First-principles data

Compound, Method, Remark, Bond dissociation enthalpy at 298 K [kJ/mol]
gas-phase reaction ZrF2Cl2 → ZrFCl2 + F, ωB97M(2)//PBE0-D3(BJ), not checked against measurements, 634.0